{"formula": "α-quartz SiO2", "sg": "P3221", "case": "Zr on Si's site next to a vacancy of O, charge +1, spin 1/2, about C1 symmetry, nucleus: O with 2 Si at 1.59 to 1.65 Å, 1.59 Å from the atom with the most spin", "xc": "HSE06", "remark": "this charge is never the stable one", "isotropic ¹⁷O hyperfine coupling a [MHz]": -61.8, "axial ¹⁷O hyperfine coupling b (A∥ = a + 2b) [MHz]": -12.3, "quadrupole coupling eQVzz/h of ¹⁷O [MHz]": -5.19, "field-gradient asymmetry η": 0.14, "net spin on the atom (in its Voronoi cell) [electrons]": 0.077, "net s spin on the atom (in its PAW sphere) [electrons]": 0.007}
{"formula": "monoclinic HfO2", "case": "Cr at the Hf position (CrHf), charge +2, spin 1, about C1 symmetry, nucleus: O with 1 Cr at 1.76 Å and 2 Hf at 2.16 to 2.19 Å, 1.76 Å from the atom with the most spin", "xc": "DD-PBE0 on HSE06 geometries", "remark": "a lower, rearranged state exists", "isotropic ¹⁷O hyperfine coupling a [MHz]": 1.04, "axial ¹⁷O hyperfine coupling b (A∥ = a + 2b) [MHz]": -6.50, "quadrupole coupling eQVzz/h of ¹⁷O [MHz]": -3.37, "net spin on the atom (in its Voronoi cell) [electrons]": 0.026}
{"formula": "alpha-Al2O3", "case": "Cr at the Al position (CrAl), charge 0, spin 3/2, about C3 symmetry, nucleus: O with 3 Al at 1.85 to 1.99 Å and 1 Cr at 1.99 Å, 1.99 Å from the atom with the most spin, mean of 3 alike", "xc": "DD-PBE0 on HSE06 geometries", "isotropic ¹⁷O hyperfine coupling a [MHz]": 1.56, "axial ¹⁷O hyperfine coupling b (A∥ = a + 2b) [MHz]": 1.06, "quadrupole coupling eQVzz/h of ¹⁷O [MHz]": 2.47, "net spin on the atom (in its Voronoi cell) [electrons]": 0.014}